Calculated properties

When outward diffusion of N at the Ti(0001) surface (1.9 N atoms/nm², from its most stable site 2.15 to 4.3 Å deep to that up to 2.15 Å deep) is calculated with BEEF-vdW + harmonic transition-state theory on rescaled rev-vdW-DF2 geometries and vibrations (remark: the same calculation in rev-vdW-DF2 missed its lab check; magnetic, but relaxed without spin), the log₁₀ rate constant (s⁻¹) at 200 °C is -9.5, the log₁₀ rate constant (s⁻¹) at 300 °C is -5.5 and the log₁₀ rate constant (s⁻¹) at 400 °C is -2.8.

We ran r²SCAN+rVV10 + harmonic transition-state theory on rescaled rev-vdW-DF2 geometries and vibrations on outward diffusion of O at the N-terminated ε-TaN(10-11) surface (the most weakly bound atom of an adsorbed layer of 4.8 O atoms/nm² (4 per cell), with the others left on the surface, from its most stable site 2.15 to 4.3 Å deep to that up to 2.15 Å deep) (remark: not checked against measurements; the saddle leads to a state with a displaced host atom) and found that its log₁₀ rate constant (s⁻¹) at 200 °C is -21.5, its log₁₀ rate constant (s⁻¹) at 300 °C is -15.4 and its log₁₀ rate constant (s⁻¹) at 400 °C is -11.2.

We ran rev-vdW-DF2 + harmonic transition-state theory on inward hopping of O at the Ru (10-10) facet (the most weakly bound atom of an adsorbed layer of 10.1 O atoms/nm² (7 per cell), with the others left on the surface, from its most stable site up to 2.15 Å deep to that 2.15 to 4.3 Å deep) (remark: not checked against measurements; the saddle leads to a state with another adatom moved) and found that its log₁₀ rate constant (s⁻¹) at 200 °C is -8.3, its log₁₀ rate constant (s⁻¹) at 300 °C is -4.6 and its log₁₀ rate constant (s⁻¹) at 400 °C is -1.9.

When outward migration of nitrogen at the aluminum-terminated θ-CuAl2(001) surface (the most weakly bound atom of an adsorbed layer of 5.5 N atoms/nm² (4 per cell), with the others left on the surface, from its most stable site 2.15 to 5 Å deep to that up to 2.15 Å deep) is calculated with r²SCAN+rVV10 + harmonic transition-state theory on rescaled rev-vdW-DF2 geometries and vibrations (remark: not checked against measurements), the log₁₀ rate constant (s⁻¹) at 200 °C is 0.9, the log₁₀ rate constant (s⁻¹) at 300 °C is 3.0 and the log₁₀ rate constant (s⁻¹) at 400 °C is 4.5.

When outward diffusion of F at the Si/Ti-terminated C54-TiSi2(131) surface (axes a < b < c, the most weakly bound atom of an adsorbed layer of 5.4 F atoms/nm² (4 per cell), with the others left on the surface, from its most stable site 2.15 to 4.3 Å deep to that up to 2.15 Å deep) is calculated with RPBE + harmonic transition-state theory on rescaled rev-vdW-DF2 geometries and vibrations (remark: not checked against measurements; metastable, as a structure with a displaced host atom lies lower; the saddle leads to a state with a displaced host atom), the log₁₀ rate constant (s⁻¹) at 200 °C is -0.5, the log₁₀ rate constant (s⁻¹) at 300 °C is 1.8 and the log₁₀ rate constant (s⁻¹) at 400 °C is 3.5.

We ran transition-state theory on r²SCAN+rVV10 on the reaction Al-O + NH3 → Al-NH2 + H-O of one molecule with one Al-O bond in Al2SiO5 (amorphous) (at one 1.72 Å bond picked for a low transition state and for a low product, with the attacked Al bonded to 4 O, and the leaving O to 2 Al at an angle of 169° to the bond) (remark: not checked against measurements; a learned potential made the glass; other bonds change too; the search is unsure in glasses with a metal; includes the molecule's move from another atom, where it may react more easily; the attacked bond doesn't fully break; no tunnelling or back reaction) and found that its base-10 logarithm of the unimolecular rate constant in s⁻¹ for reaction of the pre-reactive complex at 400 °C is 2.7 and its base-10 logarithm of the unimolecular rate constant in s⁻¹ for reaction of the pre-reactive complex at 900 °C is 7.0.

When inward diffusion of B at the Si-terminated (011) surface of RhSi in the MnP structure (axes b < a < c, 1.3 B atoms/nm², from its most stable site up to 2.15 Å deep to that 2.15 to 4.3 Å deep) is calculated with rev-vdW-DF2 + harmonic transition-state theory (remark: not checked against measurements; metastable, as a structure with a displaced host atom lies lower), the log₁₀ rate constant (s⁻¹) at 200 °C is -1.6, the log₁₀ rate constant (s⁻¹) at 300 °C is 1.0 and the log₁₀ rate constant (s⁻¹) at 400 °C is 2.7.

We ran RPBE + harmonic transition-state theory on rescaled rev-vdW-DF2 geometries and vibrations on inward diffusion of F at the Ru/Si-terminated CsCl-type RuSi(110) surface (the most weakly bound atom of an adsorbed layer of 5.5 F atoms/nm² (4 per cell), with the others left on the surface, from its most stable site on the surface to that 2.15 to 4.3 Å deep) (remark: not checked against measurements; metastable, as a structure with another adatom moved lies lower; a lower route may have been missed; a lower minimum on the outer side makes the barrier from there higher; the saddle leads to a state with a displaced host atom; the saddle leads to a state with another adatom moved) and found that its log₁₀ rate constant (s⁻¹) at 200 °C is -39.2, its log₁₀ rate constant (s⁻¹) at 300 °C is -30.3 and its log₁₀ rate constant (s⁻¹) at 400 °C is -24.0.

We ran BEEF-vdW + harmonic transition-state theory on rescaled rev-vdW-DF2 geometries and vibrations on near-surface diffusion of O deeper into Si/Ti-terminated Ti5Si3(0001) (the most weakly bound atom of an adsorbed layer of 4.2 O atoms/nm² (2 per cell), with the others left on the surface, from its most stable site up to 2.15 Å deep to that 2.15 to 4.3 Å deep) (remark: not checked against measurements) and found that its log₁₀ rate constant (s⁻¹) at 200 °C is -8.8, its log₁₀ rate constant (s⁻¹) at 300 °C is -5.0 and its log₁₀ rate constant (s⁻¹) at 400 °C is -2.3.

When the reaction Si-O + HBr → Si-Br + H-O of one molecule with one Si-O bond in BPSG (Si28B6P4O75 model, Si:B:P = 14:3:2) (at one 1.62 Å bond picked for a low transition state, with the attacked Si bonded to 4 O, and the leaving O to 1 B and 1 Si at an angle of 123° to the bond) is calculated with transition-state theory on r²SCAN+rVV10 (remark: not checked against measurements; the glass is a bond-switching model; may be several orders of magnitude too high; rough, as the saddle's unstable mode wasn't resolved; a higher saddle may lie on the way; no tunnelling or back reaction), the base-10 logarithm of the unimolecular rate constant in s⁻¹ for reaction of the pre-reactive complex at 25 °C is -7.5 and the common logarithm of the rate per bond in s⁻¹ at sorption equilibrium with 1 bar of gas at 25 °C is -9.6.

We ran transition-state theory on r²SCAN+rVV10 on the reaction S-S + HBr → S-Br + H-S of one molecule with one S-S bond in amorphous GeS2 (at one 2.06 Å bond picked for a low transition state, with the attacked S bonded to 1 S and 1 Ge, and the leaving S to 2 S at an angle of 107° to the bond) (remark: not checked against measurements; a learned potential made the glass; may be several orders of magnitude too high; the highest of 3 saddles; a higher saddle may lie on the way; no tunnelling or back reaction) and found that its base-10 logarithm of the unimolecular rate constant in s⁻¹ for reaction of the pre-reactive complex at 25 °C is -7.9 and its common logarithm of the rate per bond in s⁻¹ at sorption equilibrium with 1 bar of gas at 25 °C is -9.9.

We ran r²SCAN+rVV10 + harmonic transition-state theory on rescaled rev-vdW-DF2 geometries and vibrations on near-surface diffusion of P deeper into Al/Ir-terminated IrAl(110) (2.0 P atoms/nm², from its most stable site on the surface to that 2.15 to 4.3 Å deep) (remark: not checked against measurements; a whole plane shifted sideways, so it may depend on the slab's size; a lower route may have been missed; rough, as the saddle is mainly a motion of other atoms; the saddle leads to a state with a displaced host atom) and found that its log₁₀ rate constant (s⁻¹) at 200 °C is -60.1, its log₁₀ rate constant (s⁻¹) at 300 °C is -47.4 and its log₁₀ rate constant (s⁻¹) at 400 °C is -38.5.